DFT results

DD-RSH-CAM run on ordered Ga₀.₁₂₅Al₀.₈₇₅N (space group Cm, No. 8), interstitial Mn atom (Mnᵢ), an ordered alloy (remark: a lower state may be missing; this method missed its lab check) finished: lowest stable charge state q = -2 e